When Al4CoGd (No. 63) is calculated with r²SCAN, the cell volume per atom is 17.1 Å^3/atom.
We ran r2SCAN+U on Cu2FeO4 (No. 74) and found that its cell volume per atom is 10.2 Å^3/atom.